Computed values

r2SCAN run on SnNd₂S₄ (1 0 0) (I4̄2d, no. 122) (remark: perhaps lowered by a distortion) finished: surface energy = 0.62 J/m2
PBEsol run on Mo₆B₅ (0 0 1) (Amm2, no. 38) finished: surface energy = 3.06 J/m2